We ran DFT (PBEsol) on hexagonal LiI (lithium iodide) [#186] (-0.75% biaxial strain in the (0001) plane) and found that its me* is 0.33 m0. We ran DFT (PBE) on monoclinic HgGaS₂Cl [#10] and found that its me* is 0.24 m0. We ran RPBE on orthorhombic GeSiCSn [#25] (at 20 GPa) and found that its V/N is 16.1 Å^3/atom. We ran DFT (PBE) on cubic Mg₃ZnSe₄ [#215] and found that its lowest optical phonon frequency at Γ (imaginary shown as negative) is 77.07 cm^-1, its one-third of the trace of the high-frequency dielectric tensor is 5.200, its static refractive index n(0) averaged over directions is 2.280 and its signed birefringence (nε − nω) is 0.000. When monoclinic Ge₃SiO₈ [#10] is calculated with PW91, the hole effective mass (harmonic mean over directions) is 1.358 m0. We ran HSEsol on monoclinic HfWO₅ [#9] and found that its calculated energy band gap is 3.44 eV. When tetragonal GaAlSb₂ [#115] is calculated with DFT (PBEsol), the bulk modulus B0 is 54 GPa. We ran SevenNet-0+D3(BJ) (machine-learned potential) on LaYAlGaO6 [R3] (+3% biaxial strain in the (0001) plane) and found that its strain energy is 23.26 meV per atom and its avg. in-plane stress (+ = tension) is 10.93 GPa. We ran DFT (PBEsol) on Hg4STe3 [Pmm2] and found that its lowest optical phonon frequency at Γ (imaginary shown as negative) is 16.72 cm^-1. When cubic rubidium lead bromide [#221] is calculated with MACE-MPA-0 (machine-learned potential), the formation energy is -1.40 eV/atom. We ran GFN1-xTB (tight binding) on rock-salt vanadium carbide [#225] (-0.8% biaxial strain in the (001) plane) (remark: without LO-TO splitting) and found that its top zone-centre optical mode is 458 cm^-1. When tetragonal TlGaBi₂ [#123] is calculated with DFT-LDA, the N(E) within ~0.2 eV of EF is 0.483 states/eV per atom.